Computed values

formula; space group; method; result
Sc3TiNi8; R3m; DFT-r2SCAN; "mean Bader basin volume V_Bader of Sc 10.5 Å³; mean Bader basin volume V_Bader of Ti 11.0 Å³; mean Bader basin volume V_Bader of Ni 14.3 Å³"
Y3Mg2RhIr2Sn; Amm2; DFT-r2SCAN; "mean Bader basin volume V_Bader of Y 15.6 Å³; mean Bader basin volume V_Bader of Mg 7.0 Å³; mean Bader basin volume V_Bader of Rh 33.7 Å³; mean Bader basin volume V_Bader of Ir 34.8 Å³; mean Bader basin volume V_Bader of Sn 22.8 Å³"